Simulation summary

At the r²SCAN+rVV10 level, K4PbI6 [R-3c] shows a magnetization M of 0.00 μ_B/atom. At the r²SCAN+rVV10 level, O₈Sr₅Y₂(1 3 0) [#63] shows an E_surf of 0.91 J m⁻². At the r²SCAN level, the V_O× defect in Al₅AsO₁₀ [#1] (O-rich) shows a formation enthalpy of 2.57 eV. At the PBEsol level, IrO₄₇Zr₂₄ [#1] shows a magnetization M of 0.00 μ_B/atom. At the r²SCAN+U level, CrFeO₅P [#62] shows a mean atomic volume of 10.9 Å^3/atom. At the HSE06 level, Ca₆MnN₅ [#193] shows a theoretical direct band gap of 2.36 eV. According to r²SCAN, against HSE06's band edges, the Coᵢ defect in Al₂BeN₄Si [#33] has a donor CTL below the CB minimum of 1.98 eV, a depth of the defect's deepest level from the nearer band edge of 1.98 eV and an E_A − E_V of 4.40 eV. At the r²SCAN level, MoN₃Ti₂ [#166] shows a ρ of 6.69 g/cc, a ΔE vs. competing phases of 104 meV/atom, an atomisation energy per atom of 6.27 eV atom⁻¹ and a density of states at the Fermi level of 0.51 per eV per atom. At the the study of a defect (r²SCAN+rVV10, against HSE06's band edges) level, the S_Cl defect in Cl₁₀HfMo₃ [#12] shows an E_form (mid-gap Fermi level, growth conditions favoring the defect) of 0.59 eV. At the r²SCAN+rVV10 level, BeCMg(0 0 1) [#129] shows an E_vac − E_F of 2.36 eV. According to r²SCAN, Al₄Mo₂O₉ [#165] has a shear elastic modulus of 133 GPa and an E of 337 GPa. At the r²SCAN level, GaLa₃N [#74] shows a mean atomic volume of 26.0 Å^3/atom. At the r²SCAN level, Ba11Au12Bi12 [P6322] shows a ρ of 8.90 g/cc, an atomisation energy per atom of 3.45 eV atom⁻¹ and a density of states at the Fermi level of 0.10 per eV per atom. At the r²SCAN level, CoNiTe₂(011̄2) [#164] shows an E_surf of 0.33 J m⁻². According to PBEsol, AgClIr₂P₂ [#139] has a compression modulus of 105 GPa. According to r²SCAN, Sc3O [P-3m1] has a ρ of 3.08 g/cc, a ΔE vs. competing phases of 70 meV/atom, an atomisation energy per atom of 5.27 eV atom⁻¹ and a density of states at the Fermi level of 0.41 per eV per atom. At the r²SCAN level, KTi6Ru6Al2Bi2 [P-4m2] shows a shear elastic modulus of 60 GPa and an E of 144 GPa. According to HSE06, Ag₇EuGaSe₈Sn₃Te₄ [#1] has a theoretical direct band gap of 0.78 eV. At the PBEsol level, Cr8Mn [I4/mmm] (remark: the magnetic order is undecided) shows a magnetization M of 0.00 μ_B/atom. According to HSE06, HNaO₉SSeSr₂ [#152] has a theoretical direct band gap of 5.29 eV. According to r²SCAN, the (102) surface of Hf5Au10Zn3In2 [I4/mmm] (remark: perhaps lowered by a distortion) has an E_surf of 1.29 J m⁻². According to r²SCAN+rVV10, Ba₂H₄Pd [#11] has a theoretical direct band gap of 1.47 eV. According to HSE06+D3, Be₂CuGaTe₄ [#121] has a theoretical direct band gap of 2.35 eV, a theoretical band gap with SOC of 1.26 eV, a ρ of 5.80 g/cc and a ΔE vs. competing phases of 19 meV/atom. According to r²SCAN, AsLuOZn(1 0 2) [#129] has an E_surf of 0.75 J m⁻². At the r²SCAN level, Mg₃Mo₄N₈(202̄3) [#194] shows an E_surf of 2.04 J m⁻². According to r²SCAN, Sc4AlN3 [P63/mmc] has a mean atomic volume of 13.8 Å^3/atom. According to r²SCAN, Bi₁₂MnO₂₀ [#23] has an enthalpy of formation of -1.33 eV atom⁻¹. According to r²SCAN, VW₄(0 0 1) [#139] has an E_surf of 4.11 J m⁻². According to r²SCAN, Bi₃Ca₂F₂₀K₃Sr₂(0 0 1) [#141] (alternate slab termination) (remark: may be polar) has an E_surf of 2.43 J m⁻². At the r²SCAN level, AlO₁₀RbTh₂Ti₂ [#14] shows a shear elastic modulus of 48 GPa and an E of 123 GPa. At the r²SCAN+U level, brannerite-type MnO₆V₂ [#12] (remark: the magnetic order is undecided) shows a magnetization M of 0.56 μ_B/atom. At the r²SCAN level, Ag₁₁AlLi₄(0 0 1) [#139] shows an E_surf of 0.92 J m⁻².